First-principles data

[CCSD(T) with measured sublimation enthalpies and rev-vdW-DF2's formation energy of the solid] reaction TiI₄(g) + 4 SiH₃CH₃(g) → TiSi₂(s) + 2 SiI₂(g) + 4 H₂(g) + 4 CH₄(g), per TiI₄ consumed: reaction enthalpy at 298 K = 1.31 eV
[ωB97M(2) with measured sublimation enthalpies] deposition of solid W from gaseous WF₆ and SiH(CH₃)₃ by WF₆ + 6 SiH(CH₃)₃ → W + 6 SiF(CH₃)₃ + 3 H₂, with all other species gaseous (remark: the same calculation in ωB97M-V missed its lab check): reaction enthalpy at 298 K = -6.43 eV
[CCSD(T) with measured sublimation enthalpies and rev-vdW-DF2's formation energy of the solid] reaction Ni(acac)2(g) + 5 Al(CH3)3(g) + 2 H2(g) → NiAl3(s) + 2 AlH2(acac)(g) + 15 CH3(g), acac: acetylacetonate: reaction enthalpy at 298 K = 21.02 eV
[ωB97M-V with measured sublimation enthalpies] reaction Ru(acac)2(CO)2(g) + 11 CH3CH2OH(g) → Ru(s) + 11 CH3CHO(g) + 6 C2H4(g) + 6 H2O(g), acac: acetylacetonate (remark: this method missed its lab check): reaction enthalpy at 298 K = 7.49 eV
[ωB97M(2) with measured sublimation enthalpies and rev-vdW-DF2's formation energy of the solid] reaction MoF5(g) + 17/12 Si3H8(g) → MoSi2(s) + 1/4 SiF4(g) + 2 SiF2(g) + 17/3 H2(g) (remark: the same calculation in ωB97M-V missed its lab check): reaction enthalpy at 298 K = -6.26 eV
[ωB97M(2) with measured sublimation enthalpies and rev-vdW-DF2's formation energy of the solid] Al₃Ta(s) formation via Ta(CH₃O)₅(g) + 9/2 Al(CH₃)₃(g) → Al₃Ta(s) + 3/2 Al(CH₃O)(CH₃)₂(g) + 7/2 CO(g) + 21/2 CH₄(g) (remark: the same calculation in ωB97M-V missed its lab check): reaction enthalpy at 298 K = -1.19 eV
[ωB97M-V with measured sublimation enthalpies] the reaction Co(CH2CHCH2)(CO)3(g) + 3 O2(g) → Co(s) + 3 CO2(g) + 3 CO(g) + 5/2 H2(g) (remark: this method missed its lab check): reaction enthalpy at 298 K = -12.49 eV
[ωB97M-V with measured sublimation enthalpies] reaction Ni(CH2CHCH2)2(g) + 4 chd(g) → Ni(s) + 4 C6H6(g) + 3 C2H4(g) + 3 H2(g), chd: 1,3-cyclohexadiene (remark: this method missed its lab check): reaction enthalpy at 298 K = -1.97 eV